Simulation summary

formula  space group  system  method  remark  substitution energy [eV]
monoclinic Zn2CdTe3  Cc  Cu substitutional on Cd, substituted fraction x = 1/6  PET-OMat-S+D3(BJ) (machine-learned potential)  -  0.82
trigonal CaBaLi2P2  P-3m1  Sr substitutional on Ba, substituted fraction x = 1/4  PET-MAD-S 1.6 (machine-learned potential)  -  0.01
trigonal Sn2Pb3MgS6  P3m1  Ge substitutional on Pb (site 1 of 3), substituted fraction x = 1/9  rev-vdW-DF2  doubtful: it includes the strain energy of another functional's geometry  0.77
stannite SnCdCu2Te4  -  Ir substitutional on Cd, substituted fraction x = 1/4  r²SCAN+D3(BJ)  -  2.20
triclinic In6P3As2Sb  P1  Ge substitutional on As, substituted fraction x = 1/6  WC  doubtful: it includes the strain energy of another functional's geometry  1.14
ferroelectric LiNbO3  R3c  Pt substituting for Li, 1 in 14  DFT (PBEsol)  -  6.96
monoclinic GaSc2Y3N6  Cm  P substitutional on N (next to 2 Ga, 3 Sc and 1 Y), substituted fraction x = 1/18  MACE-MPA-0 (machine-learned potential)  -  0.51
rhombohedral Al4GaAg2  R-3m  Zn substitutional on Ag, substituted fraction x = 1/8  MACE-MPA-0 (machine-learned potential)  -  0.28
trigonal CV2  P-3m1  Au substitutional on vanadium, substituted fraction x = 1/18  DFT (r2SCAN)  -  3.08
rhombohedral GeAs2Te4  R-3m  Sb substitutional on As, substituted fraction x = 1/8  hybrid DFT (HSE06)  doubtful: it includes the strain energy of another functional's geometry  -0.32
rhombohedral Ga4Cr  R-3m  Ti substitutional on Cr, substituted fraction x = 1/5  DFT (r2SCAN)  -  0.79
orthorhombic Ag2S  Cmcm  Pt substitutional on Ag (6-fold site), substituted fraction x = 1/16  MACE-MPA-0 (machine-learned potential)  -  0.27
tetragonal In3AgSb2Te2  P-4m2  Al substitutional on In (next to 2 Sb and 2 Te), substituted fraction x = 1/12  DFT (PBEsol)  -  -0.12
orthorhombic CuAu3Ba2As4  C222  Ag substitutional on Au (5-fold site), substituted fraction x = 1/9  DFT (PBEsol)  -  0.34
trigonal Mo2WSe2Te4  P3m1  S substitutional on Te (site 2 of 4), substituted fraction x = 1/28  r²SCAN+rVV10  -  -1.20
orthorhombic ZnPt2RhO6  Cmmm  Pd substitutional on Pt, substituted fraction x = 1/6  PET-OMat-S (machine-learned potential)  -  0.22
rhombohedral InGeTe  R-3m  Pb substitutional on In, substituted fraction x = 1/8  HSE06+D3(BJ)  -  1.29
orthorhombic B4PAsSb2  Pmm2  Si substitutional on As, substituted fraction x = 1/8  DFT (LDA)  doubtful: it includes the strain energy of another functional's geometry  0.25
Pd12AuIn3  P4/mmm  Zn substituting for In (site 2 of 2), 1 in 6  optB88-vdW  doubtful: it includes the strain energy of another functional's geometry  0.42
tetragonal LiRbBr2  P4/nmm  Te substitutional on Br (6-fold site), substituted fraction x = 1/16  DFT (r2SCAN)  doubtful: the cell's symmetry or starting geometry may have kept it from a lower structure  3.33
trigonal Al3Ga5Te3Se5  P3m1  P substitutional on Se (site 5 of 5), substituted fraction x = 1/15  MS0  doubtful: it includes the strain energy of another functional's geometry  1.58
trigonal ZrCaTeO6  P312  H substitutional on O, substituted fraction x = 1/18  hybrid DFT (HSE06)  -  4.31
orthorhombic Cs4Cl3Br  Cmmm  I substitutional on Cl (site 2 of 2), substituted fraction x = 1/12  DFT (PBEsol)  -  0.72
tetragonal InPd4La2Si3  P-4m2  Au substitutional on Pd (site 3 of 3), substituted fraction x = 1/16  PET-OMat-S (machine-learned potential)  -  0.37